First-principles data

formula, theory, remark, thermochemical threshold energy at 0 K [eV]
Cl-loss channel forming WCl⁻ in DEA to gaseous WCl2, PBE0-D3(BJ)//ωB97X-D3(BJ), not checked against measurements; a ground state's spin is unsure, 3.14
gas-phase dissociative ionization e⁻ + AsH2Ph → AsH2 + Ph⁺ + 2 e⁻, PBE0-D3(BJ)//ωB97X-D3(BJ), not checked against measurements, 11.30